Relaxed structures from a DFT study of Ni on Al's site in AlAs (F-43m)

They can include metastable forms and reference structures, such as a clean host or a free molecule. Learned potentials proposed many of the starting structures, and made any amorphous part.

A periodic cell (Al127As128Ni, net moment 3 μB), relaxed in HSE06:
256
Lattice="-11.3653 11.3653 11.3653 11.3653 -11.3653 11.3653 11.3653 11.3653 -11.3653" pbc="T T T"
Al 11.362 8.539 -8.539
Al 8.539 11.361 -8.539
As 7.102 7.103 -7.102
As 12.783 7.113 -7.113
As 9.944 9.944 -7.103
As 7.113 12.783 -7.113
Al 5.681 5.682 -5.682
Al 11.364 5.688 -5.688
Al 8.523 8.524 -5.683
Al 5.688 11.364 -5.688
As 7.1 4.26 -4.26
As 12.785 4.266 -4.265
As 4.26 7.101 -4.26
As 9.943 7.103 -4.262
As 7.103 9.944 -4.262
As 4.265 12.785 -4.266
Al 5.679 2.839 -2.839
Al 11.365 2.843 -2.843
Al 17.048 2.841 -2.841
Al 2.839 5.679 -2.839
Al 8.522 5.681 -2.841
Al 14.206 5.683 -2.842
Al 5.681 8.523 -2.841
Al 11.365 8.524 -2.841
Al 2.843 11.365 -2.843
Al 8.524 11.365 -2.841
Al 5.683 14.206 -2.842
Al 2.841 17.048 -2.841
As 1.378 1.379 -1.378
As 7.103 1.42 -1.42
As 12.785 1.421 -1.421
As 18.468 1.42 -1.421
As 4.252 4.252 -1.418
As 9.944 4.262 -1.421
As 15.627 4.262 -1.421
As 1.42 7.103 -1.42
As 7.099 7.099 -1.42
As 12.786 7.103 -1.42
As 4.262 9.944 -1.421
As 9.943 9.943 -1.42
As 1.421 12.785 -1.421
As 7.103 12.786 -1.42
As 4.261 15.627 -1.421
As 1.42 18.468 -1.42
Ni -0.001 0 0.001
Al 5.681 0 0
Al 11.365 0 0
Al 17.049 0 0
Al 2.825 2.826 0.003
Al 8.523 2.841 0
Al 14.206 2.841 0
Al 0 5.681 0
Al 5.677 5.677 0.001
Al 11.365 5.682 0
Al 2.841 8.524 0
Al 8.522 8.522 0
Al 0 11.365 0
Al 5.682 11.365 0
Al 2.841 14.206 0
Al 0 17.049 0
As 1.378 -1.379 1.38
As 7.103 -1.42 1.42
As 12.785 -1.422 1.422
As 18.468 -1.421 1.421
As -1.38 1.38 1.38
As 4.262 1.421 1.421
As 9.945 1.421 1.422
As 15.627 1.42 1.42
As 1.421 4.262 1.421
As 7.103 4.262 1.422
As 12.785 4.262 1.421
As -1.421 7.103 1.42
As 4.262 7.103 1.422
As 9.944 7.103 1.421
As 1.421 9.945 1.422
As 7.103 9.944 1.421
As -1.422 12.785 1.422
As 4.262 12.786 1.421
As 1.42 15.627 1.42
As -1.421 18.468 1.421
Al 5.679 -2.839 2.839
Al 11.365 -2.843 2.844
Al 17.048 -2.842 2.842
Al 2.825 0.003 2.826
Al 8.523 0 2.842
Al 14.206 0 2.842
Al 0.003 2.826 2.826
Al 5.682 2.841 2.842
Al 11.365 2.843 2.844
Al 17.051 2.839 2.839
Al -2.84 5.679 2.839
Al 2.841 5.682 2.842
Al 8.524 5.683 2.843
Al 14.207 5.681 2.842
Al 0 8.524 2.841
Al 5.683 8.524 2.843
Al 11.365 8.524 2.842
Al -2.844 11.365 2.844
Al 2.843 11.365 2.844
Al 8.524 11.365 2.842
Al -0.001 14.206 2.841
Al 5.681 14.208 2.842
Al -2.842 17.048 2.842
Al 2.839 17.051 2.839
As 7.1 -4.26 4.261
As 12.785 -4.266 4.266
As 4.252 -1.418 4.253
As 9.944 -1.421 4.262
As 15.627 -1.422 4.262
As 1.42 1.42 4.262
As 7.103 1.421 4.262
As 12.786 1.421 4.262
As -1.418 4.252 4.253
As 4.262 4.262 4.263
As 9.945 4.266 4.266
As 15.629 4.26 4.261
As -4.261 7.101 4.261
As 1.421 7.103 4.262
As 7.104 7.105 4.265
As 12.786 7.103 4.262
As -1.421 9.944 4.262
As 4.265 9.945 4.266
As 9.945 9.945 4.262
As -4.266 12.785 4.266
As 1.42 12.786 4.262
As 7.103 12.787 4.262
As -1.422 15.627 4.262
As 4.26 15.63 4.261
Al 5.681 -5.682 5.682
Al 11.364 -5.688 5.688
Al 2.839 -2.839 5.679
Al 8.522 -2.841 5.682
Al 14.206 -2.843 5.684
Al 0 0 5.682
Al 5.677 0.001 5.677
Al 11.365 0 5.683
Al -2.84 2.839 5.679
Al 2.841 2.841 5.683
Al 8.524 2.842 5.684
Al 14.207 2.841 5.682
Al -5.682 5.682 5.682
Al 0.001 5.677 5.677
Al 5.683 5.683 5.684
Al 11.366 5.688 5.688
Al -2.842 8.523 5.682
Al 2.842 8.524 5.684
Al 8.526 8.526 5.686
Al -5.689 11.364 5.688
Al 0 11.365 5.683
Al 5.688 11.366 5.688
Al -2.843 14.206 5.684
Al 2.841 14.208 5.682
As 7.102 -7.103 7.103
As 12.783 -7.113 7.113
As 4.26 -4.261 7.101
As 9.943 -4.262 7.104
As 1.42 -1.42 7.104
As 7.099 -1.42 7.1
As 12.786 -1.421 7.103
As -1.421 1.42 7.104
As 4.262 1.421 7.104
As 9.944 1.42 7.103
As -4.261 4.26 7.101
As 1.421 4.262 7.104
As 7.104 4.264 7.105
As 12.786 4.262 7.104
As -7.103 7.103 7.103
As -1.42 7.099 7.1
As 4.264 7.105 7.105
As 9.947 7.113 7.113
As -4.262 9.944 7.104
As 1.42 9.944 7.103
As 7.112 9.947 7.113
As -7.113 12.783 7.113
As -1.421 12.786 7.103
As 4.261 12.786 7.104
Al 11.362 -8.54 8.54
Al 8.523 -5.683 8.524
Al 5.681 -2.841 8.523
Al 11.365 -2.842 8.524
Al 2.841 0 8.524
Al 8.521 0 8.522
Al 0 2.841 8.524
Al 5.683 2.842 8.524
Al 11.365 2.841 8.524
Al -2.842 5.681 8.523
Al 2.842 5.683 8.524
Al 8.526 5.686 8.526
Al -5.684 8.524 8.524
Al 0 8.522 8.522
Al 5.686 8.526 8.526
Al 11.368 8.539 8.54
Al -8.54 11.362 8.54
Al -2.842 11.365 8.524
Al 2.841 11.365 8.524
Al 8.539 11.368 8.54
As 9.944 -7.103 9.945
As 7.103 -4.262 9.944
As 4.262 -1.421 9.945
As 9.943 -1.42 9.944
As 1.421 1.421 9.945
As 7.103 1.421 9.945
As -1.421 4.262 9.945
As 4.265 4.266 9.945
As 9.945 4.262 9.945
As -4.262 7.103 9.944
As 1.42 7.103 9.945
As 7.112 7.113 9.948
As -7.104 9.945 9.945
As -1.421 9.943 9.944
As 4.262 9.945 9.945
As 9.986 9.986 9.987
Al 8.539 -8.539 11.362
Al 5.688 -5.688 11.364
Al 2.843 -2.844 11.366
Al 8.524 -2.842 11.365
Al 0 0 11.366
Al 5.682 0 11.365
Al -2.844 2.843 11.366
Al 2.843 2.843 11.366
Al 8.524 2.841 11.366
Al -5.689 5.688 11.364
Al 0 5.682 11.366
Al 5.688 5.688 11.367
Al -8.54 8.539 11.363
Al -2.842 8.524 11.365
Al 2.841 8.524 11.366
Al 8.539 8.539 11.368
As 7.113 -7.113 12.784
As 4.265 -4.266 12.786
As 1.421 -1.422 12.786
As 7.103 -1.421 12.786
As -1.422 1.421 12.786
As 4.262 1.421 12.786
As -4.266 4.266 12.786
As 1.42 4.262 12.786
As 7.103 4.262 12.787
As -7.113 7.113 12.783
As -1.421 7.103 12.786
As 4.261 7.103 12.787
Al 5.683 -2.843 14.207
Al 2.841 0 14.207
Al -0.001 2.841 14.207
Al 5.681 2.841 14.208
Al -2.843 5.683 14.207
Al 2.841 5.681 14.208
As 4.262 -1.422 15.627
As 1.42 1.42 15.628
As -1.422 4.262 15.627
As 4.26 4.26 15.63
Al 2.841 -2.841 17.049
Al 0 0 17.049
Al -2.842 2.841 17.049
Al 2.839 2.839 17.052
As 1.42 -1.421 18.469
As -1.421 1.421 18.469

A periodic cell (Al127As128Ni, charge -1, net moment 2 μB), relaxed in HSE06:
256
Lattice="-11.3653 11.3653 11.3653 11.3653 -11.3653 11.3653 11.3653 11.3653 -11.3653" pbc="T T T"
As 12.712 9.973 -9.974
As 9.969 12.712 -9.97
Al 11.377 8.537 -8.537
Al 8.534 11.377 -8.534
As 7.103 7.104 -7.104
As 12.782 7.101 -7.101
As 9.939 9.94 -7.104
As 7.099 12.782 -7.1
Al 5.685 5.685 -5.685
Al 11.369 5.683 -5.682
Al 8.527 8.527 -5.685
Al 5.681 11.369 -5.681
Al 11.363 11.364 -5.696
As 7.108 4.265 -4.265
As 12.786 4.26 -4.26
As 4.264 7.108 -4.265
As 9.946 7.103 -4.262
As 7.103 9.946 -4.262
As 4.259 12.787 -4.259
Al 5.684 2.846 -2.846
Al 11.365 2.84 -2.84
Al 17.058 2.833 -2.832
Al 2.846 5.684 -2.846
Al 8.527 5.685 -2.842
Al 14.21 5.681 -2.84
Al 5.684 8.527 -2.842
Al 11.368 8.525 -2.844
Al 2.839 11.366 -2.839
Al 8.525 11.368 -2.844
Al 5.68 14.21 -2.84
Al 2.832 17.059 -2.832
As 1.462 1.459 -1.458
As 7.1 1.421 -1.42
As 12.787 1.42 -1.42
As 18.479 1.417 -1.417
As 4.282 4.282 -1.424
As 9.944 4.261 -1.419
As 15.63 4.26 -1.421
As 1.42 7.099 -1.42
As 7.112 7.112 -1.421
As 12.786 7.103 -1.421
As 4.261 9.944 -1.419
As 9.948 9.948 -1.422
As 1.42 12.788 -1.42
As 7.102 12.787 -1.42
As 4.26 15.631 -1.42
As 1.417 18.48 -1.417
Al 5.668 0.002 -0.001
Al 11.364 0.001 -0.001
Al 17.06 -0.002 0.002
Al 2.847 2.846 -0.031
Al 8.519 2.841 0
Al 14.21 2.841 0.002
Al 19.922 2.802 0.03
Al 0.001 5.667 -0.001
Al 5.692 5.693 -0.002
Al 11.365 5.683 0.001
Al 2.84 8.519 0
Al 8.529 8.529 0.001
Al 0.001 11.364 -0.001
Al 5.683 11.365 0.001
Al 2.84 14.211 0.002
Al -0.002 17.061 0.002
Al 2.802 19.924 0.03
As 7.097 -1.419 1.419
As 12.787 -1.417 1.417
As 18.468 -1.426 1.426
As 4.247 1.419 1.417
As 9.943 1.421 1.421
As 15.631 1.421 1.42
As 1.418 4.246 1.417
As 7.101 4.261 1.423
As 12.786 4.262 1.422
As -1.419 7.097 1.419
As 4.261 7.101 1.423
As 9.945 7.104 1.423
As 1.421 9.943 1.421
As 7.103 9.945 1.423
As -1.418 12.787 1.417
As 4.262 12.787 1.422
As 1.42 15.631 1.42
As -1.426 18.47 1.426
Al 5.674 -2.841 2.841
Al 11.364 -2.836 2.836
Al 17.049 -2.838 2.839
Al 2.802 -0.029 2.807
Al 8.518 -0.001 2.84
Al 14.209 0.003 2.84
Al -0.03 2.802 2.807
Al 5.67 2.832 2.833
Al 11.364 2.842 2.843
Al 17.054 2.842 2.842
Al -2.842 5.674 2.841
Al 2.832 5.67 2.833
Al 8.522 5.681 2.843
Al 14.206 5.685 2.845
Al -0.001 8.518 2.84
Al 5.681 8.522 2.843
Al 11.364 8.525 2.847
Al -2.836 11.364 2.836
Al 2.842 11.364 2.843
Al 8.525 11.364 2.847
Al 0.003 14.21 2.84
Al 5.684 14.206 2.845
Al -2.839 17.05 2.838
Al 2.841 17.055 2.842
As 7.101 -4.262 4.262
As 12.786 -4.254 4.254
As 4.253 -1.415 4.253
As 9.942 -1.42 4.262
As 15.626 -1.419 4.262
As 1.417 1.417 4.251
As 7.1 1.421 4.26
As 12.785 1.421 4.263
As -1.416 4.253 4.253
As 4.259 4.259 4.26
As 9.945 4.264 4.265
As 15.627 4.262 4.263
As -4.262 7.101 4.262
As 1.421 7.099 4.26
As 7.103 7.104 4.264
As 12.786 7.106 4.266
As -1.42 9.942 4.262
As 4.264 9.945 4.265
As 9.946 9.946 4.268
As -4.253 12.786 4.253
As 1.421 12.786 4.263
As 7.105 12.787 4.266
As -1.419 15.627 4.262
As 4.262 15.628 4.262
Al 5.685 -5.686 5.686
Al 11.367 -5.673 5.674
Al 2.841 -2.842 5.676
Al 8.522 -2.844 5.684
Al 14.207 -2.838 5.681
Al 5.675 -0.003 5.676
Al 11.364 0 5.683
Al -2.843 2.842 5.676
Al 2.832 2.832 5.672
Al 8.52 2.841 5.681
Al 14.205 2.845 5.685
Al -5.686 5.686 5.686
Al -0.004 5.675 5.676
Al 5.679 5.679 5.68
Al 11.362 5.69 5.69
Al -2.844 8.523 5.684
Al 2.841 8.52 5.681
Al 8.524 8.524 5.691
Al -5.673 11.367 5.673
Al 0 11.364 5.682
Al 5.689 11.362 5.69
Al -2.838 14.207 5.681
Al 2.844 14.206 5.685
As 7.105 -7.106 7.106
As 12.789 -7.084 7.085
As 4.262 -4.262 7.102
As 9.942 -4.265 7.105
As 1.42 -1.42 7.099
As 7.1 -1.42 7.101
As 12.784 -1.421 7.105
As -1.421 1.421 7.099
As 4.259 1.421 7.1
As 9.943 1.421 7.103
As -4.263 4.262 7.103
As 1.42 4.26 7.1
As 7.103 4.263 7.103
As 12.786 4.265 7.106
As -7.106 7.106 7.106
As -1.42 7.1 7.101
As 4.262 7.103 7.103
As 9.949 7.112 7.112
As -4.264 9.943 7.104
As 1.421 9.943 7.103
As 7.111 9.95 7.112
As -7.084 12.789 7.084
As -1.421 12.784 7.104
As 4.265 12.786 7.106
Al 11.398 -8.521 8.521
Al 8.532 -5.696 8.534
Al 5.684 -2.845 8.524
Al 11.365 -2.846 8.525
Al 2.84 -0.002 8.52
Al 8.522 -0.001 8.523
Al -0.002 2.84 8.52
Al 5.68 2.84 8.521
Al 11.363 2.845 8.525
Al -2.845 5.684 8.524
Al 2.84 5.68 8.521
Al 8.523 5.689 8.524
Al -5.695 8.532 8.533
Al -0.002 8.523 8.523
Al 5.689 8.523 8.524
Al -8.519 11.397 8.52
Al -2.846 11.365 8.525
Al 2.845 11.363 8.525
Al 11.335 8.558 8.564
Al 8.557 11.335 8.564
As 9.949 -7.12 9.947
As 7.105 -4.266 9.944
As 4.262 -1.422 9.944
As 9.944 -1.422 9.945
As 1.42 1.42 9.943
As 7.102 1.421 9.944
As -1.422 4.262 9.944
As 4.259 4.259 9.944
As 9.945 4.266 9.945
As -4.266 7.105 9.944
As 1.42 7.103 9.944
As 7.099 7.1 9.948
As -7.119 9.949 9.947
As -1.422 9.944 9.945
As 4.265 9.945 9.945
As 9.969 9.969 10.018
Ni 11.421 -11.304 11.303
Al 5.689 -5.69 11.369
Al 2.842 -2.842 11.367
Al 8.525 -2.847 11.367
Al 0.001 0.001 11.366
Al 5.682 -0.001 11.365
Al -2.843 2.842 11.367
Al 2.839 2.84 11.365
Al 8.525 2.844 11.363
Al -5.69 5.69 11.369
Al -0.001 5.683 11.365
Al 5.681 5.681 11.362
Al -2.847 8.525 11.367
Al 2.844 8.525 11.363
Al 8.533 8.534 11.354
As 7.111 -7.112 12.781
As 4.264 -4.265 12.785
As 1.421 -1.421 12.788
As 7.103 -1.423 12.786
As -1.422 1.421 12.788
As 4.261 1.419 12.786
As -4.265 4.264 12.785
As 1.419 4.261 12.786
As 7.103 4.262 12.785
As -7.112 7.112 12.781
As -1.423 7.104 12.786
As 4.261 7.103 12.785
Al 5.681 -2.843 14.209
Al 2.84 0 14.211
Al 0 2.84 14.211
Al 5.684 2.842 14.204
Al -2.843 5.681 14.209
Al 2.842 5.684 14.204
As 4.261 -1.423 15.63
As 1.42 1.42 15.631
As -1.423 4.261 15.63
As 4.264 4.265 15.622
Al 2.846 2.846 17.047
Al 2.832 -2.833 17.061
Al 0.001 0.001 17.064
Al -2.833 2.832 17.061
As 1.418 -1.416 18.485
As -1.417 1.418 18.486

A periodic cell (Al127As128Ni, charge -2, net moment 1 μB), relaxed in HSE06:
256
Lattice="-11.3653 11.3653 11.3653 11.3653 -11.3653 11.3653 11.3653 11.3653 -11.3653" pbc="T T T"
Al 11.412 8.571 -8.571
Al 8.55 11.414 -8.551
As 7.108 7.107 -7.107
As 12.779 7.107 -7.107
As 9.945 9.948 -7.123
As 7.093 12.783 -7.091
Al 5.689 5.689 -5.688
Al 11.373 5.688 -5.688
Al 8.538 8.538 -5.7
Al 5.679 11.372 -5.678
As 7.107 4.265 -4.264
As 12.786 4.261 -4.26
As 4.265 7.105 -4.264
As 9.946 7.106 -4.266
As 7.106 9.944 -4.265
As 4.255 12.786 -4.254
Al 5.676 2.846 -2.846
Al 11.367 2.84 -2.84
Al 17.072 2.824 -2.824
Al 2.847 5.674 -2.844
Al 8.527 5.687 -2.846
Al 14.213 5.678 -2.84
Al 5.687 8.526 -2.845
Al 11.369 8.526 -2.849
Al 2.837 11.366 -2.836
Al 8.526 11.368 -2.848
Al 5.678 14.211 -2.837
Al 2.827 17.066 -2.827
As 1.41 1.383 -1.383
As 7.096 1.42 -1.42
As 12.789 1.42 -1.42
As 18.497 1.414 -1.414
As 4.274 4.272 -1.417
As 9.944 4.262 -1.42
As 15.634 4.258 -1.421
As 1.42 7.094 -1.42
As 7.111 7.11 -1.421
As 12.787 7.103 -1.422
As 4.262 9.943 -1.419
As 9.947 9.947 -1.423
As 1.418 12.789 -1.417
As 7.103 12.786 -1.421
As 4.259 15.632 -1.419
Al 5.655 0.001 -0.001
Al 11.366 0 0
Al 17.075 -0.001 0.001
Al 2.814 2.815 -0.049
Al 8.517 2.839 -0.003
Al 14.215 2.839 0.003
Al 0.001 5.655 0.001
Al 5.687 5.686 -0.006
Al 11.366 5.682 0
Al 2.839 8.515 -0.002
Al 8.529 8.528 0
Al 0 11.364 0
Al 5.683 11.365 0.001
Al 2.839 14.214 0.004
Al -0.001 17.075 -0.001
As 1.356 -1.356 1.356
As 7.094 -1.42 1.42
As 12.789 -1.419 1.419
As 18.489 -1.419 1.419
As -1.384 1.383 1.411
As 4.242 1.42 1.418
As 9.942 1.417 1.419
As 15.636 1.42 1.42
As 1.419 4.242 1.419
As 7.1 4.259 1.421
As 12.788 4.261 1.421
As -1.42 7.094 1.42
As 4.26 7.099 1.421
As 9.945 7.103 1.423
As 1.419 9.941 1.419
As 7.104 9.945 1.423
As -1.418 12.789 1.419
As 4.262 12.787 1.422
As 1.419 15.636 1.42
Al 5.671 -2.844 2.844
Al 11.367 -2.839 2.84
Al 17.066 -2.828 2.828
Al 2.794 -0.047 2.795
Al 8.516 -0.004 2.84
Al 14.215 0.002 2.84
Al -0.049 2.815 2.814
Al 5.665 2.827 2.828
Al 11.365 2.836 2.837
Al 17.056 2.844 2.847
Al -2.844 5.674 2.848
Al 2.827 5.664 2.828
Al 8.52 5.678 2.84
Al 14.205 5.686 2.846
Al -0.003 8.515 2.84
Al 5.679 8.519 2.84
Al -2.837 11.366 2.837
Al 2.839 11.364 2.84
Al 0.004 14.214 2.839
Al 5.687 14.205 2.848
Al -2.827 17.066 2.828
Al 2.843 17.06 2.844
Al 11.363 8.526 2.85
Al 8.526 11.362 2.851
As 1.417 1.42 4.242
As 7.103 -4.263 4.264
As 12.786 -4.259 4.259
As 4.258 -1.414 4.258
As 9.943 -1.422 4.263
As 15.631 -1.421 4.261
As 7.098 1.419 4.259
As 12.788 1.42 4.262
As -1.418 4.272 4.274
As 4.258 4.257 4.258
As 9.944 4.254 4.256
As 15.625 4.264 4.265
As -4.264 7.105 4.265
As 1.421 7.099 4.261
As 7.101 7.1 4.26
As 12.786 7.105 4.267
As -1.42 9.943 4.262
As 4.259 9.944 4.259
As 9.945 9.945 4.271
As -4.254 12.786 4.255
As 1.422 12.787 4.263
As 7.107 12.786 4.269
As -1.42 15.632 4.259
As 4.263 15.627 4.264
Al 5.689 -5.69 5.69
Al 11.372 -5.685 5.685
Al 2.843 -2.844 5.671
Al 8.525 -2.848 5.687
Al 14.211 -2.84 5.679
Al -0.001 0.001 5.656
Al 5.677 -0.008 5.677
Al 11.365 -0.001 5.683
Al -2.846 2.846 5.676
Al 2.827 2.827 5.665
Al 8.519 2.837 5.679
Al 14.204 2.845 5.688
Al -5.689 5.688 5.69
Al -0.007 5.686 5.687
Al 5.676 5.676 5.677
Al 11.358 5.678 5.68
Al -2.846 8.526 5.688
Al 2.84 8.519 5.679
Al 8.521 8.518 5.691
Al -5.679 11.372 5.68
Al 0.001 11.365 5.683
Al 5.685 11.358 5.685
Al -2.838 14.211 5.679
Al 2.847 14.205 5.687
As 7.109 -7.109 7.109
As 12.785 -7.1 7.1
As 4.263 -4.263 7.103
As 9.944 -4.269 7.107
As 1.419 -1.42 7.094
As 7.104 -1.421 7.105
As 12.785 -1.423 7.104
As -1.42 1.42 7.096
As 4.259 1.419 7.099
As 9.944 1.421 7.104
As -4.265 4.265 7.107
As 1.421 4.259 7.1
As 7.1 4.258 7.101
As 12.786 4.265 7.106
As -7.107 7.107 7.108
As -1.421 7.11 7.112
As 4.26 7.1 7.102
As 9.947 7.091 7.093
As -4.266 9.944 7.106
As 1.423 9.945 7.104
As 7.1 9.946 7.1
As -7.092 12.783 7.093
As -1.421 12.786 7.104
As 4.268 12.786 7.107
Al 8.541 -5.707 8.542
Al 11.368 -2.85 8.526
Al 5.687 -2.848 8.525
Al 2.839 -0.004 8.516
Al 8.525 -0.002 8.525
Al -0.003 2.839 8.517
Al 5.678 2.838 8.519
Al 11.362 2.848 8.526
Al -2.847 5.687 8.528
Al 2.839 5.678 8.52
Al 8.519 5.689 8.52
Al -5.701 8.538 8.539
Al -0.001 8.528 8.529
Al 5.691 8.518 8.521
Al -2.849 11.368 8.526
Al 2.85 11.362 8.526
Al 11.426 -8.564 8.564
Al 11.316 8.551 8.55
Al 8.563 11.304 8.564
Al -8.551 11.414 8.55
As 7.107 -4.269 9.944
As 4.262 -1.422 9.943
As 9.945 -1.424 9.946
As 1.418 1.417 9.942
As 7.103 1.421 9.945
As -1.421 4.262 9.944
As 4.255 4.254 9.945
As 9.945 4.269 9.945
As -4.267 7.106 9.946
As 1.422 7.103 9.946
As 7.093 7.091 9.948
As 12.783 7.123 9.945
As -7.124 9.948 9.945
As -1.424 9.947 9.948
As 4.271 9.945 9.946
As 9.951 -7.132 9.951
As 9.982 9.955 9.982
Ni 11.322 -11.322 11.322
Al 8.55 8.551 11.317
Al 8.564 -8.564 11.426
Al 5.685 -5.685 11.373
Al 8.526 -2.85 11.368
Al 2.839 -2.839 11.367
Al 0 0 11.366
Al 5.683 -0.001 11.366
Al -2.84 2.84 11.368
Al 2.837 2.836 11.365
Al 8.526 2.848 11.362
Al -5.688 5.688 11.373
Al 0 5.682 11.366
Al 5.679 5.678 11.359
Al -2.85 8.526 11.37
Al 2.85 8.526 11.363
Al -8.571 8.571 11.413
As 7.1 -7.1 12.785
As 4.259 -4.259 12.786
As 1.419 -1.419 12.79
As 7.104 -1.423 12.786
As -1.42 1.42 12.79
As 4.262 1.42 12.788
As -4.261 4.261 12.787
As 1.42 4.261 12.788
As 7.106 4.265 12.786
As -7.107 7.107 12.779
As -1.423 7.103 12.787
As 4.266 7.105 12.787
As 9.945 7.123 12.783
Al 5.679 -2.84 14.212
Al 2.839 0.002 14.215
Al 0.003 2.839 14.216
Al 5.687 2.845 14.205
Al -2.84 5.678 14.213
Al 2.846 5.686 14.205
As 4.26 -1.421 15.632
As 1.42 1.42 15.636
As -1.421 4.258 15.634
As 4.265 4.264 15.625
Al 2.827 -2.828 17.067
Al 0.001 -0.001 17.076
Al -2.824 2.824 17.072
Al 2.847 2.844 17.056
As 1.419 -1.419 18.489
As -1.414 1.414 18.497
